Task: estimate the PBEsol result for Sc2In3AlN6 in P2/m, monoclinic.
Answer: energy of mixing ΔE_mix (reference states: Sc5AlN6 and In5AlN6, both in space group P2/m) 50.57 meV/atom

Q: What does HSE06@PBE give for a (001)-oriented rocksalt rubidium fluoride surface (slab thickness = 14.4 Å)?
A: The CBM depth below vacuum is 0.68 eV.

Q: What does PET-OMat-S (machine-learned potential) give for a (110)-oriented RhCuAl2 surface in P4/mmm, tetragonal (slab thickness = 4.2 Å)?
A: The surface energy γ is 1.38 J/m².

Task: estimate the PBE result for a (10-10)-oriented wurtzite cadmium sulfide surface (slab thickness = 18.2 Å).
Answer: mean nearest-neighbor separation 2.532 angstrom, film thickness measured between the outermost atomic centers 16.17 angstrom and minimum distance between any two atoms 2.436 angstrom

Q: What does PBE give for a neutral Se vacancy (next to 3 Bi and 3 In) in a sheet of BiInSe3 (35-atom cell) (remark: doubtful)?
A: The VBM depth below vacuum is 5.15 eV.

Q: What does PBE give for HfZrC2 in R-3m, rhombohedral?
A: The lattice parameter a is 3.309 angstrom, the lattice parameter c is 16.21 angstrom, the density is 9.517 g cm⁻³, the mean nearest-neighbor separation is 2.335 angstrom and the minimum distance between any two atoms is 2.330 angstrom.

Q: What does optB88-vdW give for a (100)-oriented InAl2P3 surface in I-4m2, tetragonal (slab thickness = 7.9 Å)?
A: The VBM depth below vacuum is 5.81 eV.

Q: What does LDA give for a Pb_As center in Pd5CdAs in P4/mmm, tetragonal (1 of 4 replaced) (remark: doubtful: it includes the strain energy of another functional's geometry)?
A: The energy of substitution is 1.84 eV.

Q: What does PBE give for a (100) slab of WMoSi4 (film thickness ca. 8 Å, Miller indices {001} in the underlying tetragonal lattice, As substitution at the outermost Si positions)?
A: The N(E) within ~0.2 eV of E_F is 0.716 states/eV per atom.

Q: What does r2SCAN give for Ca3Ga8 in Immm, orthorhombic?
A: The lattice parameter a is 4.266 angstrom, the unit cell dimension b is 4.294 angstrom and the lattice parameter c is 25.49 angstrom.

Task: estimate the PW91 result for body-centered cubic molybdenum.
Answer: calculated E_gap 0.00 eV
Experimentally, it has a band gap of 0 eV (a metal, no gap).

Task: estimate the LDA result for S substituting for Se (next to 1 Bi and 2 Sb) in a sheet of BiSbSe2Te (1 in 8).
Answer: lattice parameter a 4.091 angstrom, unit cell dimension b 7.104 angstrom, vertical distance between the top and bottom atoms 7.218 angstrom, mean dopant-site bond length (CN = 3) 2.690 angstrom and relative change in area per atom -0.531 %